Computed values

Task: estimate the PBEsol on r2SCAN+rVV10 geometries result for anatase-type TiO2 with Ti-site co-doping by 1 Nd and 1 Ta per 8 formula units (most stable configuration found, fully relaxed cell, P1 symmetry, ideal anatase axes with a ≤ b) (remark: not checked against measurements).
Answer: mean Ti Born charge Z* parallel to a 6.12 e, ⟨Z*bb⟩ of Ti 6.14 e, average Born effective charge of Ti along the c axis 5.17 e, mean Nd Born charge Z* parallel to a 3.82 e, ⟨Z*bb⟩ of Nd 4.19 e and average Born effective charge of Nd along the c axis 4.50 e

Q: What does PBEsol on r2SCAN+rVV10 geometries give for perovskite SrTiO3:Ba (4 Ba_Sr per 8 f.u.) (one quasi-random cell, (111) film at +2% biaxial strain, space group Cc, pseudocubic axes a ≤ b ≤ c) (remark: not checked against measurements; for one orientation of the dopants)?
A: The mean Ti Born charge Z* parallel to a is 6.16 e, the ⟨Z*bb⟩ of Ti is 6.18 e, the average Born effective charge of Ti along the c axis is 6.18 e, the mean O Born charge Z* parallel to a is -2.95 e, the ⟨Z*bb⟩ of O is -2.95 e and the average Born effective charge of O along the c axis is -2.95 e.

Q: What does PBEsol on r2SCAN+rVV10 geometries give for anatase TiO2:Al (2 Al replacing Ti, 1 O vacancy, 12-formula-unit cell) (energetically most favorable arrangement found, stress-free (C2/m), referred to the ideal anatase cell with a ≤ b) (remark: not checked against measurements)?
A: The mean Ti Born charge Z* parallel to a is 5.92 e, the ⟨Z*bb⟩ of Ti is 5.73 e, the average Born effective charge of Ti along the c axis is 5.47 e, the mean Al Born charge Z* parallel to a is 3.85 e, the ⟨Z*bb⟩ of Al is 2.82 e and the average Born effective charge of Al along the c axis is 3.45 e.

Task: estimate the PBEsol on r2SCAN+rVV10 geometries result for anatase TiO2:B (2 B replacing Ti, 1 O vacancy, 8-formula-unit cell) (most stable configuration found, fully relaxed cell, P1 symmetry, ideal anatase axes with a ≤ b) (remark: not checked against measurements; the anatase cell is probably only metastable).
Answer: mean Ti Born charge Z* parallel to a 6.32 e, ⟨Z*bb⟩ of Ti 6.13 e, average Born effective charge of Ti along the c axis 4.29 e, mean B Born charge Z* parallel to a 2.14 e, ⟨Z*bb⟩ of B 2.28 e and average Born effective charge of B along the c axis 3.56 e

Task: estimate the PBEsol on r2SCAN+rVV10 geometries result for rutile TiO2 with 1 Ga for Ti and 1 Ta for Ti in 8 formula units (lowest arrangement found, stress-free, space group Cm, the ideal rutile cell's axes a ≤ b) (remark: not checked against measurements).
Answer: mean Ti Born charge Z* parallel to a 6.00 e, ⟨Z*bb⟩ of Ti 6.00 e, average Born effective charge of Ti along the c axis 7.06 e, mean Ga Born charge Z* parallel to a 3.85 e, ⟨Z*bb⟩ of Ga 3.85 e and average Born effective charge of Ga along the c axis 4.47 e

Task: estimate the PBEsol on r2SCAN+rVV10 geometries result for the anatase polymorph of TiO2 ((100) film at +0.5% biaxial strain, space group Imma, the ideal anatase cell's axes) (remark: not checked against measurements).
Answer: mean Ti Born charge Z* parallel to a 6.61 e, ⟨Z*bb⟩ of Ti 6.49 e, average Born effective charge of Ti along the c axis 5.73 e, mean O Born charge Z* parallel to a -3.31 e, ⟨Z*bb⟩ of O -3.24 e and average Born effective charge of O along the c axis -2.87 e

Q: What does PBEsol on r2SCAN+rVV10 geometries give for TiO2 in the rutile structure ((111) epilayer, strain = 50% of the pseudomorphic value on RuO2, SG C2/m, ideal rutile axes a ≤ b) (remark: not checked against measurements; its symmetry isn't settled)?
A: The mean Ti Born charge Z* parallel to a is 6.28 e, the ⟨Z*bb⟩ of Ti is 6.28 e, the average Born effective charge of Ti along the c axis is 7.56 e, the mean O Born charge Z* parallel to a is -3.14 e, the ⟨Z*bb⟩ of O is -3.14 e and the average Born effective charge of O along the c axis is -3.78 e.

Task: estimate the PBEsol on r2SCAN+rVV10 geometries result for a (100) superlattice of rutile TiO2 and GeO2 (2 and 2 cation planes in turn, stress-free, space group Pmn21, the ideal rutile cell's axes) (remark: not checked against measurements).
Answer: mean Ti Born charge Z* parallel to a 4.75 e, ⟨Z*bb⟩ of Ti 5.28 e, average Born effective charge of Ti along the c axis 7.66 e, mean Ge Born charge Z* parallel to a 5.10 e, ⟨Z*bb⟩ of Ge 4.62 e and average Born effective charge of Ge along the c axis 4.45 e

Task: estimate the PBEsol on r2SCAN+rVV10 geometries result for anatase TiO2 co-doped with 2 Ta on Ti and 2 N on O sites per 8 formula units (most stable configuration found, fully relaxed cell, P2221 symmetry, ideal anatase axes with a ≤ b) (remark: not checked against measurements).
Answer: mean Ti Born charge Z* parallel to a 6.38 e, ⟨Z*bb⟩ of Ti 6.38 e, average Born effective charge of Ti along the c axis 6.05 e, mean Ta Born charge Z* parallel to a 7.76 e, ⟨Z*bb⟩ of Ta 7.76 e and average Born effective charge of Ta along the c axis 5.94 e

Task: estimate the PBEsol on r2SCAN+rVV10 geometries result for an anatase TiO2/SiO2 (001) superlattice (3 and 1 cation planes in turn, stress-free, space group C2, the ideal anatase cell's axes a ≤ b) (remark: not checked against measurements).
Answer: mean Ti Born charge Z* parallel to a 5.79 e, ⟨Z*bb⟩ of Ti 5.79 e, average Born effective charge of Ti along the c axis 4.77 e, mean Si Born charge Z* parallel to a 3.92 e, ⟨Z*bb⟩ of Si 3.92 e and average Born effective charge of Si along the c axis 4.41 e

Q: What does PBEsol on r2SCAN+rVV10 geometries give for SrTiO3 (perovskite, 4 f.u.) with Nd-for-Sr substitution (×2) and Sr vacancy (×1) (most stable configuration found, fully relaxed, monoclinic Cm, pseudocubic a ≤ b ≤ c) (remark: not checked against measurements)?
A: The mean Ti Born charge Z* parallel to a is 6.98 e, the ⟨Z*bb⟩ of Ti is 6.73 e, the average Born effective charge of Ti along the c axis is 6.97 e, the mean O Born charge Z* parallel to a is -3.20 e, the ⟨Z*bb⟩ of O is -3.19 e and the average Born effective charge of O along the c axis is -3.17 e.

Task: estimate the PBEsol on r2SCAN+rVV10 geometries result for anatase-type TiO2 with Ti-site co-doping by 2 Ga and 1 W per 16 formula units (energetically most favorable arrangement found, stress-free (P-4m2), referred to the ideal anatase cell with a ≤ b) (remark: not checked against measurements).
Answer: mean Ti Born charge Z* parallel to a 6.39 e, ⟨Z*bb⟩ of Ti 6.39 e, average Born effective charge of Ti along the c axis 5.47 e, mean Ga Born charge Z* parallel to a 4.08 e, ⟨Z*bb⟩ of Ga 4.08 e and average Born effective charge of Ga along the c axis 3.87 e

Q: What does PBEsol on r2SCAN+rVV10 geometries give for perovskite SrTiO3:Sn (7 Sn_Ti per 8 f.u.) (one quasirandom cell at its zero-stress lattice parameters, P-1 space group, pseudocubic axes ordered a ≤ b ≤ c) (remark: not checked against measurements)?
A: The mean Ti Born charge Z* parallel to a is 5.93 e, the ⟨Z*bb⟩ of Ti is 5.89 e, the average Born effective charge of Ti along the c axis is 5.95 e, the mean O Born charge Z* parallel to a is -2.36 e, the ⟨Z*bb⟩ of O is -2.37 e and the average Born effective charge of O along the c axis is -2.38 e.

Q: What does PBEsol on r2SCAN+rVV10 geometries give for rutile TiO2 ((110) film strained 25% of the way to the lattice of RhO2, space group Ima2, the ideal rutile cell's axes a ≤ b) (remark: not checked against measurements; its symmetry isn't settled)?
A: The mean Ti Born charge Z* parallel to a is 6.37 e, the ⟨Z*bb⟩ of Ti is 6.37 e, the average Born effective charge of Ti along the c axis is 7.63 e, the mean O Born charge Z* parallel to a is -3.19 e, the ⟨Z*bb⟩ of O is -3.19 e and the average Born effective charge of O along the c axis is -3.81 e.

Q: What does PBEsol on r2SCAN+rVV10 geometries give for a periodic (110) heterostructure of rutile-structured TiO2 and ZrO2 (sublayers of 2 and 1 cation planes, stress-free P-1 structure, axes as in undistorted rutile, ordered a ≤ b) (remark: not checked against measurements; the rutile cell can't hold a distortion that may lower it)?
A: The mean Ti Born charge Z* parallel to a is 5.32 e, the ⟨Z*bb⟩ of Ti is 5.19 e, the average Born effective charge of Ti along the c axis is 6.91 e, the mean Zr Born charge Z* parallel to a is 6.00 e, the ⟨Z*bb⟩ of Zr is 6.13 e and the average Born effective charge of Zr along the c axis is 6.41 e.

Q: What does PBEsol on r2SCAN+rVV10 geometries give for perovskite SrTiO3:Ca (4 Ca_Sr per 8 f.u.) (one special quasirandom structure, (111) film biaxially strained by 0%, space group P1, pseudocubic a ≤ b ≤ c) (remark: not checked against measurements)?
A: The mean Ti Born charge Z* parallel to a is 6.87 e, the ⟨Z*bb⟩ of Ti is 6.82 e, the average Born effective charge of Ti along the c axis is 5.96 e, the mean O Born charge Z* parallel to a is -3.13 e, the ⟨Z*bb⟩ of O is -3.12 e and the average Born effective charge of O along the c axis is -2.84 e.